formula  symmetry  system  theory  remark  result
TiO(C₂H₅NO₂)₂(H₂O)₃²⁺ (aq)  -  distorted octahedral, singlet, ligand bound by 2 carboxyl O, protonated at amine N ×2; ligand, in any protonation state: glycinate  B3LYP-D4/C-PCM with no outer waters  -  shortest Ti–ligand bond distance among the carboxyl O donors 2.002 angstrom; length of the longest titanium–carboxyl oxygen bond 2.239 angstrom; Ti–O_oxo distance 1.634 angstrom; distance from Ti to the nearest coordinated water oxygen 2.057 angstrom; longest Ti–OH2 bond length 2.125 angstrom
amorphous In-Ga oxide (In:Ga = 1:1)  -  O atom (bonded to 2 In and 1 Ga; 3.77 Å from the defect) at interstitial H (charge +1; as a hydroxyl; nearest metals Ga at 2.4 Å, Ga at 2.7 Å, In at 2.8 Å, In at 2.8 Å and In at 2.8 Å)  HSE06 on r2SCAN geometries  such values missed their lab check; a learned potential made the glass  ¹⁷O quadrupole coupling constant (C_Q) 4.98 MHz
cubic Al₃Sc  Pm3̄m  L12 structure, in shear on (111) along [-1-12], other stresses relaxed  r²SCAN  past the first instability in r2SCAN  shortest Al–Al bond length at peak stress among bonds present in the unstrained crystal 2.73 angstrom; length of the longest original Al–Al bond at the stress maximum 3.33 angstrom; smallest aluminum–scandium separation at maximum stress between atoms that were neighbours at zero strain 2.73 angstrom; maximum Al–Sc bond length at peak stress (bonds as defined in the unstrained crystal) 3.33 angstrom
interstitial Cl atom in the subsurface layers of the Co/Si-terminated CoSi(100) slab  -  1.3 Cl atoms/nm², most stable site 2.15 to 4.3 Å deep  rev-vdW-DF2  this method missed its lab check on pure metals; metastable, as a structure with a displaced host atom lies over 1 eV lower  energy with respect to surface-adsorbed Cl 9.45 eV
third transition state (TS3) on the pathway in which OH⁻ attacks Ge(SiH₃)(OH)₂-SiH₃ (a cluster representing SiGe) in water and cleaves its Ge–Si bond  -  2 further explicit waters, etchant at 1 mol/L, associative path; at this point: H transfer  B3LYP-D4/C-PCM  -  Ge-Si bond distance (bond to the leaving group) 4.105 angstrom; unsigned wavenumber of the imaginary mode 1183 cm-1
monoclinic HfO₂  P2₁/c  Ti_Hf–Nᵢ complex, net spin 0 μB at charge +3 and 1 μB at charge +2, in a metastable form at charge +3  HSE06 + one-dimensional multiphonon theory  the host also self-traps holes; the repulsion is overstated; such values missed their lab check badly, and real capture can be far faster  direct multiphonon hole capture cross-section at 300 K, charge state +2 7.7e-21 cm²; direct multiphonon hole capture cross-section at 150 K, charge state +2 2.4e-22 cm²; direct multiphonon hole capture cross-section at 450 K, charge state +2 3.5e-20 cm²; Cp (300 K, direct multiphonon capture, defect charge q = +2 before capture) 5.1e-14 cm³/s; apparent activation energy Eσ for hole capture at charge +2, from the cross-section near 300 K 0.11 eV
Ni(dmap)2 adsorbed on Ni/Si-terminated NiSi(010) (axes b < a < c)  -  dmap: 1-dimethylamino-2-propoxide  optB88-vdW//rev-vdW-DF2  the same calculation in rev-vdW-DF2 missed its lab check; some starts fell apart, so it may be short-lived  E_ads (negative if bound) -3.82 eV; E_form (ref. Ni(s), CH₄(g), H₂O(g), NH₃(g), H₂(g)) 5.74 eV
the reaction cyclo[C(CH3)(SiCl)CHCHCHCH]* → (MeCp)* + SiCl* on Si-terminated PtSi(011) (axes b < a < c)  -  -  harmonic transition-state theory on r2SCAN+rVV10//rev-vdW-DF2  the same calculation in rev-vdW-DF2 missed its lab check on barriers; the surface itself rearranges  log₁₀ of the forward rate constant kf (s⁻¹) at 200 °C 6.9; log₁₀ of the forward rate constant kf (s⁻¹) at 300 °C 8.1; log₁₀ of the forward rate constant kf (s⁻¹) at 400 °C 8.9